Calculated properties

[HSE06 on r2SCAN geometries] amorphous In-Zn oxide (In:Zn = 2:1), In atom (bonded to 5 O at 2.07 to 2.39 Å), defect-free, quenched sample 5 (remark: such values missed their lab check, which had only other elements; a learned potential made the glass): ¹¹⁵In quadrupole coupling C_Q (eQV_zz/h) = 153 MHz
[RPBE] CoSi2 in Fm-3m, fluorite lattice, pulled along [211], free to deform laterally and in shear (remark: past the first instability in r2SCAN): true tensile stress at 10% strain = 12.5 GPa, true tensile stress at 11.2% strain = 13.0 GPa, true tensile stress at 12.5% strain = 14.7 GPa, true tensile stress at 15% strain = 18.6 GPa, true tensile stress at 17.5% strain = 21.9 GPa, true tensile stress at 20% strain = 24.5 GPa
[LC-ωPBE-D3(BJ)/SMD//B3LYP-D4] the aqueous reaction HCl + Al(OH)2(OAlCl2(H2O))(H2O) → AlCl3(H2O) + Al(OH)3(H2O), undissociated molecules at 1 mol/L in pure water, no explicit solvent (remark: checked against only a few measurements): change in Gibbs energy on reaction at 25 °C = 14.1 kJ/mol
[binary-encounter-Bethe (BEB) theory on G0W0 levels//ωB97X-D3(BJ)] gaseous MoSF, name: fluorosulfidomolybdenum (remark: not checked against measurements): total cross section for ionization by electron impact at 70 eV = 10.3 Å², total cross section for ionization by electron impact at 100 eV = 10.0 Å², total cross section for ionization by electron impact at 200 eV = 8.02 Å², total cross section for ionization by electron impact at 500 eV = 4.78 Å², total cross section for ionization by electron impact at 1000 eV = 2.92 Å²